compound  space group  case  theory  remark  result
3C-silicon carbide  -  phosphorus substitutional on carbon, q = +1  r²SCAN  -  P self-force constant (same in all directions) 26.5 eV/Å²
sapphire (alumina)  -  pair made of a chlorine substitutional on oxygen and a vacant aluminum site, charge -1, spin 1/2, about C1 symmetry, nucleus: O with 3 Al at 1.88 to 1.95 Å, with the most spin  DD-PBE0 on HSE06 geometries  -  Fermi contact hyperfine coupling a$_{iso}$ of ¹⁷O -64.8 MHz; b(¹⁷O) in A∥ = a + 2b -126 MHz; nuclear quadrupole coupling constant of ¹⁷O -13.4 MHz; site spin magnetisation (Voronoi-cell integration) 0.805 electrons
[In(H$_{2}$O)$_{6}$]^3+ + CH$_{2}$N$_{5}$^- <=> [In(CH$_{3}$N$_{5}$)(OH)(H$_{2}$O)$_{4}$]^2+ + H$_{2}$O (aqueous)  -  ligand, in any protonation state: 5-aminotetrazolate  ωB97M-V/SMD//B3LYP-D4 with 12 explicit outer waters  this method missed its lab check; the method's mean absolute error on like measurements is 1.8 log units  log10 of the complex formation constant at 25 °C 5.3; standard reaction Gibbs energy at 25 °C -30.2 kJ/mol
wurtzite gallium nitride  -  pair made of a phosphorus substitutional on nitrogen and a phosphorus substitutional on nitrogen, most stable geometry for each charge state  r²SCAN  not checked against measurements  Ω$_{rel}$ at q = 0 28.7 Å3; rate of change of formation energy with (001) in-plane biaxial tensile strain at charge 0 -507 meV/%; strain sensitivity of the defect formation energy under [100] uniaxial tensile stress, signed minimum over orientations (q = 0) -174 meV/%; highest slope of formation energy vs. tensile strain among defect orientations, uniaxial stress along [100], charge 0 -165 meV/%
corundum-type gallium oxide  -  nickel substitutional on gallium  r²SCAN  -  Bader charge of the Ni atom in charge state +1 1.57 e; Bader charge of the Ni atom in charge state 0 1.46 e; Bader charge of the Ni atom in charge state -1 1.30 e
missing O atom with 2 H atoms added, near the boundary of amorphous SiO$_{2}$ on amorphous InGaZnO$_{4}$  -  0.3 Å deep in a-SiO$_{2}$, measured from interface 1  HISS  one site in one model; a metastable level in HSE06; the same calculation in HSE06 missed its lab check  E(+1/0) − E$_{V}$, with E$_{V}$ of amorphous InGaZnO$_{4}$ 1.24 eV
clean (111) surface of aluminum  -  Cl atom (bonded to Si, and to Al of the surface; one of 2 alike) of intact adsorbed SiH2Cl2, coverage 0.91 × 10¹⁴ cm⁻²  RPBE ΔSCF on r2SCAN+rVV10 geometries  not checked against measurements; partly dissociated, with a bond stretched by over 18%; at best metastable, as a reacted form is lower  ΔE$_{B}$(Cl 2p3/2) relative to Si-bonded Cl in SiH$_{2}$Cl$_{2}$ gas with the surface's pre-adsorption work function added -3.57 eV
a-InGaZnO$_{4}$ (low density, 5.53 g/cc)  -  O atom (bonded to 2 In and 1 Zn; 3.47 Å from the defect) at an O vacancy (charge 0; the missing O was bonded to 3 In and 1 Ga; nearest metals In at 1.5 Å, Ga at 1.8 Å, In at 2.6 Å, In at 2.7 Å and Ga at 3.2 Å)  r²SCAN  not checked against measurements; a learned potential made the glass; includes a lasting rearrangement of the glass; with the core hole its sign may differ  O 1s XPS binding energy shift (initial-state approximation) referenced to the mean of all O sites in the defect-free film -0.27 eV; defect-induced initial-state shift in the O 1s binding energy of the same atom 0.10 eV
cyclo[CH2CH2CH2CH2CH2CH2CHCH] adsorbed on Pt(111)  -  -  detailed balance with unit sticking on rev-vdW-DF2  this method missed its lab check on binding energies  log10 of the thermal desorption rate constant k$_{des}$ in s⁻¹ at 200 °C -0.3; log10 of the thermal desorption rate constant k$_{des}$ in s⁻¹ at 300 °C 2.9; log10 of the thermal desorption rate constant k$_{des}$ in s⁻¹ at 400 °C 5.1
Sn_Se in free-standing puckered monolayer SnSe  -  -  r2SCAN+rVV10  one charge is never the lowest in HSE06 (negative U); an unsure charge correction; such values missed their lab check  transition level ε(+2/+1) measured from the VBM 0.06 eV; transition level ε(+2/+1) measured down from the CBM 1.32 eV; ε(+2/+1) vs. vacuum -4.59 eV
amorphous HfO2 with 6.7 OH per nm²  -  H2O adsorbed on a full inhibitor layer of chlorotrimethylsilane (bound by SiMe3Cl + H* → SiC3H9* + HCl; 2.5 per nm²), 1.19 nm² cell, gas at 10 Pa  transition-state theory on r2SCAN+rVV10  this method missed its lab check on layers' densities and losses; one patch of a glass that a learned potential made  common logarithm of the fraction of sites occupied by the intact molecule at equilibrium at 250 °C, disregarding reactions -3.0
bare ruthenium(0001)  -  reaction [C4H10O3P]H* + Ru(EtCp)(dmpd) → [C4H10O3P]Ru(EtCp)* + Hdmpd (Ru(EtCp)(dmpd) = (2,4-dimethylpentadienyl)(ethylcyclopentadienyl)ruthenium) at a full inhibitor layer of butylphosphonic acid (bound by BuPO3H2 → PC4H10O3* + ½ H2; 5.7 per nm²), less one molecule per cell,, 1.57 nm² periodic slab, gas held at 10 Pa  transition-state theory on optB88-vdW//r2SCAN+rVV10  not checked against measurements; from a constrained structure, not a true saddle; the reference layer relaxed to a lower form; with estimated vibrations  lg(k/s⁻¹) for the reaction starting from the adsorbed state, 250 °C -24.2
gas-phase DI process e⁻ + SnF(OH)$_{2}$ → 2e⁻ + SnF(OH)⁺ + OH  -  -  ωB97M-V//ωB97X-D3(BJ)  not checked against measurements  thermochemical threshold E$_{th}$(0 K) 11.87 eV
clean (110) surface of tungsten  -  surface W atom (bonded to H and 10 W, and to C and Ga of the adsorbate; 0.1 Å above the adsorbate-free surface's top heavy atom) beside reacted GaMe3 (split into CH3Ga (on W) and 2 × CH3 (on W)), coverage 0.88 × 10¹⁴ cm⁻²  r2SCAN+rVV10  other products may be lower  internuclear distance of the tungsten-hydrogen bond 2.22 Å; length of the shortest tungsten–tungsten bond 2.72 Å; longest W-W bond distance 3.20 Å; bond length between surface W and adsorbate C 2.46 Å; bond length between surface W and adsorbate Ga 3.06 Å
the aqueous oxidation of the Ge-H bond of Ge(GeH3)2(OH)-H (a cluster model of germanium) by HO2⁻  -  3 further explicit waters, etchant at 1 mol/L, one-step oxidation  PBE0-D3(BJ)/SMD//B3LYP-D4  this method missed its lab check; B3LYP-D4 and ωB97M-V disagree, so the saddle may be misplaced; ωB97M-V's barriers for Ge and SiGe are far above those from measured etch rates  maximum Gibbs energy rise from the reactants or any minimum to a later transition state at 25 °C 99.6 kJ/mol; log10 of the per-bond transition state theory rate in s⁻¹ at 25 °C in 1 M etchant -4.7
Si–C scission (cluster: Si(OH)$_{3}$-CH$_{3}$, model for: low-k OSG, etchant: aq. OH⁻)  -  associative attack at 1 molar etchant, with 3 more water molecules included explicitly  ωB97M-V/SMD//B3LYP-D4  this method missed its lab check  maximum Gibbs energy rise from the reactants or any minimum to a later transition state at 25 °C 123.7 kJ/mol; log10 of the per-bond transition state theory rate in s⁻¹ at 25 °C in 1 M etchant -8.9; log_10 of the per-bond second-order Eyring rate constant (M⁻¹ s⁻¹) at 25 °C in the dilute limit -8.9
NH$_{2}$/H-terminated Si(100)-(2×1) (one of each per dimer, all NH$_{2}$ on the same side of the dimer row)  -  band of the bend of SiH bonded to three Si (4 modes per cell) at the reacting site after the step N-H* + MoO2Cl2 → N-MoO2Cl* + HCl, slab model with a cell area of 1.2 nm²  rev-vdW-DF2  the product may have lower forms  intensity-weighted ⟨ν̃_harm⟩ 587 cm-1
reaction HiPr-amd* → iPr-amd* + H* on Si-terminated CoSi2(111)  -  HiPr-amd: N,N'-diisopropylacetamidine, iPr-amd: N,N'-diisopropylacetamidinate  harmonic transition-state theory on RPBE//rev-vdW-DF2  the barrier may be too low, as DFT didn't follow the whole path  log10 of the rate constant of the forward reaction in s⁻¹ at 200 °C 4.2; log10 of the rate constant of the forward reaction in s⁻¹ at 300 °C 5.7; log10 of the rate constant of the forward reaction in s⁻¹ at 400 °C 6.8; log10 k$_{b}$ (s⁻¹ per site, unit coverages) at 300 °C 8.7; log10 of the probability of reaction per surface impingement from the gas at 300 °C -13.6
the aqueous conversion of [MoO(NH3)(OH)3(H2O)] (distorted octahedral, doublet) to [MoO(NH3)(OH)3] (trigonal bipyramidal, doublet)  -  balanced by liquid water  r2SCAN-D4/SMD//B3LYP-D4 with no outer waters  not checked against measurements  standard free energy change ΔG° at 25 °C -4.3 kJ/mol
silylated alpha-cristobalite SiO$_{2}$ (101) surface, 2.4 O-SiMe3 and 2.4 OH per square nanometer  -  etch step (*O)Si(CH3)3 + SF4(g) → (*O)SiF(CH3)2 + CH3(SF3)(g) (SF4 replacing CH3), in-plane supercell area: 1.63 nm2  r2SCAN+rVV10  not checked against measurements; a better way to the gas may need less  energy to desorb the gaseous product 0.60 eV
gaseous Co(allyl)  -  name: (allyl)cobalt  ωB97M-V//ωB97X-D3(BJ)  not checked against measurements  vertical electron affinity EA_v 0.58 eV
the gas-phase reaction Sn(NEt2)4 → Sn(NHEt)(NEt2)3 + C2H4  -  -  ωB97M-V//PBE0-D3(BJ)  not checked against measurements  enthalpy of activation at 298 K (one step) 262.2 kJ/mol; Gibbs free energy of activation at 298 K and 1 bar (one step) 262 kJ/mol; Gibbs free energy of activation at 500 K and 1 bar (one step) 262 kJ/mol; Gibbs free energy of activation at 700 K and 1 bar (one step) 261 kJ/mol
gas-phase reaction SMe → S + Me  -  -  ωB97M(2)//PBE0-D3(BJ)  not checked against measurements  enthalpy of bond dissociation at 298 K 306.0 kJ/mol
TlCu6S4  I4/mmm  r2SCAN structure  PBEsol + Boltzmann transport with a constant mean free path  the same calculation in r2SCAN missed its lab check; so anisotropic that a polycrystal's value can lie far from the mean  low-field ordinary Hall constant at 295 K for a field applied along the a direction (positive if hole-like) 5.70 ×10⁻¹⁰ m³/C; low-field ordinary Hall coefficient R$_{H}$ at 295 K for B ∥ c 10.1 ×10⁻¹⁰ m³/C; directional mean of the ordinary Hall coefficient for ω$_{cτ}$ ≪ 1 at 295 K (R$_{H}$ < 0 for electrons) 7.17 ×10⁻¹⁰ m³/C